Simulation summary

r2SCAN+rVV10 gives a (01-15)-oriented Ag<sub>2</sub>CdS<sub>6</sub>Se<sub>2</sub>Sn<sub>3</sub> surface [R-3m] a surface energy of 0.6 J/m². HSE06+D3 predicts that Pr2SeS2 [Pnma] (remark: 4f levels left out) has a calculated least direct gap of 1.06 eV and a calculated band gap with spin-orbit coupling of 1.02 eV. r²SCAN gives a (10-14)-oriented ordered ScTe<sub>0.5</sub>S<sub>0.5</sub> surface [R-3m] a surface energy of 0.5 J/m². r2SCAN+rVV10 predicts that Sc4Nb20S41 [R3m] has a formation energy of -1.4 eV per atom. HSE06 gives Ba<sub>2</sub>O<sub>4</sub>Ti [Fmm2] a formation energy of -3.1 eV per atom. Measurements on Ba2O4Ti (monoclinic, P21/c) find a formation enthalpy of -2233.4 kJ/mol (298 K). r2SCAN+rVV10 predicts that Ag<sub>2</sub>HgO<sub>4</sub>Si [Fmm2] has a magnetic moment of 0.0 μB per atom. GGA-PBEsol gives LuN<sub>4</sub>Pa<sub>3</sub> [P4/nmm] a density of 13.36 g/cm³, an energy above competing phases of 19 meV/atom and a states at Fermi level of 0.56 per eV per atom. r2SCAN+rVV10 predicts that F<sub>3</sub>K<sub>3</sub>O<sub>3</sub>TaTl [I4mm] has a formation energy of -2.7 eV per atom.